According to HSE06, Nb on C's site in C (space group Fd-3m) (charge -1, spin 1, about Td symmetry, nucleus: C with 4 C at 1.52 to 1.55 Å, 3.94 Å from the atom with the most spin, mean of 12 alike) has an isotropic ¹³C hyperfine coupling a of 1.37 MHz, an axial ¹³C hyperfine coupling b (A∥ = a + 2b) of 0.43 MHz, a net spin on the atom (in its Voronoi cell) of 0.004 electrons and a net p spin on the atom (in its PAW sphere) of 0.002 electrons.